First-principles data

* Ba₂IrIn₆ in P-3m1, trigonal: r2SCAN magnitude of e²qQ/h at the In site 295 MHz, highest ν_NQR(In) 49.1 MHz
* BNH₂F₂ in Cmc2₁, orthorhombic: r2SCAN+rVV10 magnitude of e²qQ/h at the N site 1.10 MHz, highest ν_NQR(N) 1.08 MHz, Vzz at the H nucleus 3.20 ×10²¹ V/m², EFG asymmetry parameter η at the H site 0.01, magnitude of e²qQ/h at the H site 0.221 MHz, highest ν_NQR(H) 0.166 MHz
* CaIrB in Cmce: r2SCAN magnitude of e²qQ/h at the B site 2.00 MHz, highest ν_NQR(B) 1.14 MHz
* Ca2CrTaO6 in I4/m: r2SCAN+U magnitude of e²qQ/h at the Cr site 0.789 MHz, highest ν_NQR(Cr) 0.394 MHz, Vzz at the Ta nucleus 0.71 ×10²¹ V/m², EFG asymmetry parameter η at the Ta site 0.00, magnitude of e²qQ/h at the Ta site 54.7 MHz, highest ν_NQR(Ta) 11.7 MHz